DFT results

[LAK on r2SCAN geometries] InGaZnO₄ quenched into the amorphous state at 3 K ps⁻¹, O atom (bonded to 1 In, 1 Ga and 2 Zn at 1.98 to 2.23 Å), pristine, quenched model 1 (remark: such values missed their lab check; a learned potential made the glass): oxygen-17 quadrupolar coupling C_Q = -2.20 MHz